Simulation summary

[r2SCAN] cotunnite (PbCl2) [Pnma], (001)-plane biaxial strain: +3%: computed lowest direct bandgap = 4.341 eV [measured: unstrained PbCl2 (orthorhombic, Pnma): band gap 4.86 eV (5 K, from n=1 and n=2 excitons, assumed hydrogenic, exciton series)]